crystal	space group	system	functional	result
KGd(CO3)2	C2/c	-	HSE06	calculated E_gap 6.2 eV
Sc15Ru8IrPt7Si	Cm	(001)-oriented surface	PBEsol	surface energy 1.9 J m⁻²
BaLa3Ga4	Pmmm	-	r2SCAN+rVV10	magnetic moment 0.1 Bohr magnetons per atom
PdO2	Pa-3	slab: large	RPBE	OH adsorption energy (RPBE) 1.41 eV; OOH adsorption energy (RPBE) 4.25 eV; RPBE adsorption energy difference (OH minus OOH) -2.84 eV
CaLa2AlBr3	P4/mmm	-	r2SCAN+rVV10	magnetic moment 0.0 Bohr magnetons per atom
Lu2SnS4	Pnma	-	HSE06	calculated E_gap 2.2 eV
Sr2GaV2O9	P21/m	-	r2SCAN+U	compression modulus 66 GPa
CaIrO3	P21/m	-	r²SCAN	formation energy from the elements -1.9 eV per atom